Simulation summary

Crystal  Theory  Remark  Result
BaAg<sub>5</sub> (10-10) (P6/mmm)/TiW (100) (Fd-3m) [bcc (100)] interface  r2SCAN+rVV10  -  work of separation 2.63 J/m²; shortest interatomic distance across the interface 2.63 angstrom; V<sub>CPD</sub> 0.31 eV
Al (111)/ML SnSe junction  r2SCAN+rVV10  -  unrelaxed work of adhesion 0.608 J/m²; vertical distance between the monolayer and the surface 2.951 angstrom; contact work function 4.120 eV; E<sub>vac</sub>(with sheet) − E<sub>vac</sub>(without sheet) -0.072 eV
Ca<sub>2</sub>Ge (001) (Pnma) on Ba<sub>2</sub>HfS<sub>4</sub> (001) (I4/mmm)  r2SCAN+rVV10 with HSE06 band edges  -  valence band step from the substrate to the film 2.27 eV; conduction band step from the substrate to the film 1.34 eV
As (0001) (R-3m)/CdCl<sub>2</sub> (0001) (R-3m) stack  r2SCAN+rVV10 with HSE06 band edges  this method failed a lab check: a barrier's change between two metals on one substrate  φ<sub>Bn</sub> 0.67 eV; φ<sub>Bp</sub> 4.19 eV
Ba<sub>2</sub>BiSbO<sub>6</sub> (10-14) (R-3)/AlSb (110) (F-43m) interface  r2SCAN+rVV10  -  work of separation 1.38 J/m²; shortest interatomic distance across the interface 1.71 angstrom; interfacial dipole energy -0.51 eV
In (101)/ML MoSSe (Se side down) junction  r2SCAN+rVV10 with HSE06 band edges  this method failed a lab check: a barrier's change between two contacts, against spectra  φ<sub>Bn</sub> 0.539 eV; φ<sub>Bp</sub> 1.409 eV
MoO<sub>2</sub> (100) (P4<sub>2</sub>/mnm)/Li<sub>2</sub>Te (110) (Fm-3m) stack  r2SCAN+rVV10 with HSE06 band edges  this method failed a lab check: a barrier's change between two metals on one substrate  φ<sub>Bn</sub> 1.97 eV; φ<sub>Bp</sub> 0.95 eV
SnO<sub>2</sub> (110) (P4<sub>2</sub>/mnm) on BeS (110) (F-43m)  r2SCAN+rVV10 with HSE06 band edges  -  valence band step from the substrate to the film -1.82 eV; conduction band step from the substrate to the film -3.05 eV
YbSi<sub>2</sub> (10-11) (P6/mmm)/AlAs (110) (F-43m) stack  r2SCAN+rVV10 with HSE06 band edges  this method failed a lab check: a barrier's change between two metals on one substrate  φ<sub>Bn</sub> 1.19 eV; φ<sub>Bp</sub> 0.79 eV
GaP–In<sub>0.125</sub>Al<sub>0.375</sub>Ga<sub>0.5</sub>P heterointerface, (001) orientation, at the in-plane lattice constant of Al<sub>0.0625</sub>Ga<sub>0.9375</sub>P  HSE06 + spin-orbit coupling  -  conduction band step from the first layer to the second layer -0.246 eV; valence band step from the second layer to the first layer 0.120 eV; calculated energy gap of the first layer 2.213 eV; calculated energy gap of the second layer 2.087 eV
Sr<sub>2</sub>TiO<sub>4</sub> (001) (I4/mmm)/Al<sub>5</sub>C<sub>3</sub>N (0001) (P6<sub>3</sub>/mmc) interface  r2SCAN+rVV10  -  work of separation 1.21 J/m²; shortest interatomic distance across the interface 1.91 angstrom; interfacial dipole energy -2.35 eV
film of HfGe on O-terminated diamond (111)  r²SCAN  -  energy per unit interface area -5.30 J/m²